Calculated properties

[r²SCAN+rVV10 with HSE06 band edges] Pm-3n V3Sn(111) on P63mc CdS(10-10), fit 2 (remark: this method failed a lab check: a barrier's change between two metals on one substrate): n-type barrier height = 0.0902 eV, p-type barrier height = 2.10 eV
[r²SCAN+rVV10 with HSE06 band edges] tetragonal Ti₅Si₄(001)/cubic GeTe(100) stack (remark: this method failed a lab check: a barrier's change between two metals on one substrate): n-type barrier height = 0.307 eV, p-type barrier height = -0.0257 eV
[r²SCAN+rVV10 with HSE06 band edges] Au(111) on AlF3(01−12) (rhombohedral trifluoride structure): n-type barrier height = 2.33 eV
[r²SCAN+rVV10 with HSE06 band edges] CuAu(101)/LaAlO₃(10−10) interface: n-type barrier height = 2.33 eV
[r²SCAN+rVV10 with HSE06 band edges] monolayer SnSe2 on Zn(10-10) (remark: this method failed a lab check: a barrier's change between two contacts, against spectra): n-type barrier height = 0.0706 eV, p-type barrier height = 1.36 eV
[r²SCAN+rVV10 with HSE06 band edges] Cmcm CaAg(001) on P-4m2 InGaSb2(100) [zincblende (110)] (remark: this method failed a lab check: a barrier's change between two metals on one substrate): n-type barrier height = 0.0405 eV, p-type barrier height = 0.0720 eV
[r²SCAN+rVV10 with HSE06 band edges] tetragonal TaNi₂(110)/cubic C(111) stack (remark: this method failed a lab check: a barrier's change between two metals on one substrate): n-type barrier height = 4.54 eV, p-type barrier height = 0.766 eV
[r²SCAN+rVV10 with HSE06 band edges] Ag(111)/Sr-terminated SrSnO₃(010) interface: n-type barrier height = 1.03 eV
[r²SCAN+rVV10 with HSE06 band edges] cubic Cu(111)/trigonal CaZn₂P₂(0001) stack (remark: this method failed a lab check: a barrier's change between two metals on one substrate): n-type barrier height = 0.681 eV, p-type barrier height = 0.815 eV
[r²SCAN with hybrid band edges] amorphous Ta0.7Sc0.3O2.2 on 4H-SiC (remark: a learned potential made the glass; this method failed a lab check: barrier for electrons): electron tunneling barrier = 0.489 eV
[r²SCAN+rVV10 with HSE06 band edges] monoclinic TaAs₂(20-1)/tetragonal Ga₂AsP(100) [zincblende (110)] stack (remark: this method failed a lab check: a barrier's change between two metals on one substrate): n-type barrier height = 0.906 eV, p-type barrier height = 0.853 eV
[r²SCAN+rVV10 with HSE06 band edges] Ni(111)/CaWO₄(001) interface: n-type barrier height = 1.52 eV
[r²SCAN+rVV10 with HSE06 band edges] cubic HoMg(110)/cubic BP(110) stack (remark: this method failed a lab check: a barrier's change between two metals on one substrate; 4f levels left out): n-type barrier height = 1.34 eV, p-type barrier height = 0.613 eV
[r²SCAN+rVV10 with HSE06 band edges] cubic Pt(111)/rhombohedral AlF₃(01-12) stack, fit 4 (remark: this method failed a lab check: a barrier's change between two metals on one substrate): n-type barrier height = 2.60 eV, p-type barrier height = 8.15 eV
[r²SCAN+rVV10 with HSE06 band edges] cubic PrMg(100)/cubic SrTiO₃(100) stack (remark: this method failed a lab check: a barrier's change between two metals on one substrate; 4f levels left out): n-type barrier height = 0.173 eV, p-type barrier height = 3.16 eV
[r²SCAN+rVV10 with HSE06 band edges] Fm-3m Pd(110) on Ia-3 Dy2O3(110) (remark: this method failed a lab check: a barrier's change between two metals on one substrate; 4f levels left out): n-type barrier height = 2.51 eV, p-type barrier height = 2.98 eV
[r²SCAN+rVV10 with HSE06 band edges] Fm-3m Pt(100) on R-3m NaTmS2(10-14) (remark: this method failed a lab check: a barrier's change between two metals on one substrate; 4f levels left out): n-type barrier height = 1.30 eV, p-type barrier height = 1.87 eV
[r²SCAN+rVV10 with HSE06 band edges] cubic FeNi₃(110)/hexagonal Li₃N(10-10) stack (remark: this method failed a lab check: a barrier's change between two metals on one substrate): n-type barrier height = 0.168 eV, p-type barrier height = 1.84 eV
[r²SCAN+rVV10 with HSE06 band edges] tetragonal CoPt(100)/monoclinic Ga₂Se₃(010) stack (remark: this method failed a lab check: a barrier's change between two metals on one substrate): n-type barrier height = 1.19 eV, p-type barrier height = 0.865 eV
[r²SCAN+rVV10 with HSE06 band edges] tetragonal TiAl(101)/orthorhombic Ag₅SbS₄(110) stack (remark: this method failed a lab check: a barrier's change between two metals on one substrate): n-type barrier height = 0.518 eV, p-type barrier height = 0.962 eV
[r²SCAN+rVV10 with HSE06 band edges] cubic Au(110)/orthorhombic SrV₂O₆(001) stack (remark: this method failed a lab check: a barrier's change between two metals on one substrate): n-type barrier height = 0.605 eV, p-type barrier height = 3.60 eV
[r²SCAN+rVV10 with HSE06 band edges] cubic Al(111)/tetragonal Li₂CN₂(101) stack (remark: this method failed a lab check: a barrier's change between two metals on one substrate): n-type barrier height = 1.67 eV, p-type barrier height = 3.25 eV
[r²SCAN+rVV10 with HSE06 band edges] hexagonal Ti₂InN(0001)/cubic ThO₂(111) stack, fit 2 (remark: this method failed a lab check: a barrier's change between two metals on one substrate): n-type barrier height = 1.36 eV, p-type barrier height = 4.68 eV
[r²SCAN+rVV10 with HSE06 band edges] monolayer ZrSe3 on Ag(111) (remark: the sheet didn't stay whole; this method failed a lab check: a barrier's change between two contacts, against spectra): n-type barrier height = 0.320 eV, p-type barrier height = 0.904 eV
[r²SCAN+rVV10 with HSE06 band edges] cubic YAg(100)/tetragonal ZnP₂(001) stack (remark: this method failed a lab check: a barrier's change between two metals on one substrate): n-type barrier height = 0.510 eV, p-type barrier height = 1.61 eV
[r²SCAN+rVV10 with HSE06 band edges] hexagonal Re(0001)/rhombohedral ScBO₃(10-11) stack (remark: this method failed a lab check: a barrier's change between two metals on one substrate): n-type barrier height = 2.40 eV, p-type barrier height = 3.91 eV
[r²SCAN+rVV10 with HSE06 band edges] I4/mcm CuAl2(211) on I4/mmm Bi2O2Se(112) (remark: this method failed a lab check: a barrier's change between two metals on one substrate): n-type barrier height = -0.584 eV, p-type barrier height = 1.53 eV
[r²SCAN+rVV10 with HSE06 band edges] rhombohedral Zr₃O(10-11)/orthorhombic GeSe(001) stack (remark: this method failed a lab check: a barrier's change between two metals on one substrate): n-type barrier height = 0.798 eV, p-type barrier height = 0.534 eV
[r²SCAN+rVV10 with HSE06 band edges] cubic Ir₂P(110)/cubic RbCaF₃(110) stack, fit 2 (remark: this method failed a lab check: a barrier's change between two metals on one substrate): n-type barrier height = 3.52 eV, p-type barrier height = 5.20 eV
[r²SCAN+rVV10 with HSE06 band edges] Hf(0001)/ZrS₂ monolayer junction (remark: the sheet didn't stay whole; this method failed a lab check: a barrier's change between two contacts, against spectra): n-type barrier height = 0.661 eV, p-type barrier height = 1.33 eV
[r²SCAN+rVV10 with HSE06 band edges] orthorhombic Ti₉Se₂(010)/rhombohedral RbLaSe₂(10-11) stack (remark: this method failed a lab check: a barrier's change between two metals on one substrate): n-type barrier height = 0.255 eV, p-type barrier height = 2.62 eV
[r²SCAN+rVV10 with HSE06 band edges] Pd(001) on ScPO4(100) (zircon structure): n-type barrier height = 2.67 eV